First-principles data

Ca₂Cu₂Cr₂TeS₅ (Pm, #6); HSE06; total magnetic moment per atom: 0.50 Bohr magnetons per atom
HfFe4Zr (F-43m), +1% uniaxial strain along [001]; LDA; total magnetic moment per atom: 0.69 Bohr magnetons per atom